Calculated properties

compound	case	theory	remark	ionisation energy from the bulk band edge (face with the higher vacuum level) [eV]	bulk-referenced ionization potential on the side with the lower vacuum level [eV]
free-standing (101) slab of tetragonal (P42/nmc) Hf₀.₅Zr₀.₅O₂ with 8 cation layers	hkl for a 3.6 × 3.6 × 5.2 Å cell, Hf/Zr planes alternating, 4 × (O → 2 F) per face per 45 Å²	one-shot HSE06 on r2SCAN+rVV10 orbitals and geometries	this method missed its lab check; it may have no barrier to the lower form; only metastable; the k-mesh can miss a band edge	9.03	8.93